First-principles data

Formula	Space group	System	Functional	Remark	Defect formation enthalpy ΔHf [eV]
Fe7NiB4	Amm2	neutral B vacancy, 36-atom cell, from the pure elements	DFT (r2SCAN)	-	1.37
Nb₆Mo₅Ge	C2/m	point defect V_Nb⁰ (next to 1 Ge, 7 Mo and 6 Nb), vs. pure elements, 24 atoms/cell	PET-OMat-S (machine-learned potential)	-	3.90
Sr₂Ag₄ZnAl₃	P4̄m2	point defect V_Sr⁰, vs. pure elements, 40 atoms/cell	DFT (r2SCAN)	-	3.23
NbMo3S8	-	neutral Mo vacancy (site 2 of 3) in a sheet, 36-atom cell, from the pure elements	r2SCAN+rVV10	-	7.35
Hf2AgZn2	P4/mbm	neutral Ag vacancy, 30-atom cell, from the pure elements	DFT-PBEsol	-	2.38
Sn₂PtS₅Se	-	point defect V_S⁰ (site 3 of 5) in a sheet, vs. pure elements, 27 atoms/cell	DFT (LDA)	doubtful: it includes the strain energy of another functional's geometry	2.18
Cd₂Zn₂S₃Se	Fmm2	point defect V_S⁰ (site 2 of 2), vs. pure elements, 32 atoms/cell	rev-vdW-DF2	doubtful: it includes the strain energy of another functional's geometry	2.83
TaIrCoAl	R3m	point defect Hᵢ⁰, vs. pure elements, 32 atoms/cell	SevenNet-l3i5 (machine-learned potential)	-	-0.18
Ti6IrGe2	P-62m	neutral O interstitial, 27-atom cell, from the pure elements	DFT (r2SCAN)	-	-3.83
Gd3AlO6	Cmc21	neutral Al vacancy, 40-atom cell, from the pure elements	DFT-PBEsol	doubtful	10.85
La2Pt3GaSi4	P-4m2	neutral Si vacancy (site 2 of 3), 30-atom cell, from the pure elements	PET-OMat-S (machine-learned potential)	-	1.70
Au₄Zn₃In	P4/mmm	point defect V_Zn⁰ (site 2 of 3), vs. pure elements, 32 atoms/cell	AM05	doubtful: it includes the strain energy of another functional's geometry	0.70